YPt4Au in F-43m
functional: r²SCAN
mean Bader basin volume V_Bader of Y: 13.7 Å³
mean Bader basin volume V_Bader of Pt: 18.0 Å³
mean Bader basin volume V_Bader of Au: 20.4 Å³

C18H24O2 in P-1
functional: r²SCAN+rVV10
dE_g/dP: -86.8 meV/GPa
calculated ∂E_g/∂(ln V): 1.02 eV
calculated direct-gap volume deformation potential a_V: 0.85 eV
inverse volume compressibility: 11.7 GPa

FeZn5 in Cmmm
functional: r²SCAN
largest magnetic moment from the spin density integrated over an atomic sphere: 2.55 μ_B

CaSnS3 in P21/c
functional: r²SCAN+rVV10
mean Bader basin volume V_Bader of Ca: 13.8 Å³
mean Bader basin volume V_Bader of Sn: 18.3 Å³
mean Bader basin volume V_Bader of S: 32.5 Å³